Computed values

- La6NSe3S2 (space group C2/m): WC electronic DOS in a window of about ±0.4 eV centered on the Fermi energy 0.446 states/eV per atom
- Sn4Ge3Si3 (space group Cm): PBEsol electronic DOS in a window of about ±0.4 eV centered on the Fermi energy 0.177 states/eV per atom